DFT results

r2SCAN gives MgPd2Al3 [P6/mmm] a calculated electronic band gap of 0.0 eV.
r2SCAN gives TaAgSe3 [#63] a calculated electronic band gap of 0.0 eV.
HSE06 predicts that K2Mn(SeO4)2·2H2O [#2] has a calculated electronic band gap of 4.2 eV.
HSE06 gives V2HgCeO8 [#119] a calculated electronic band gap of 3.2 eV.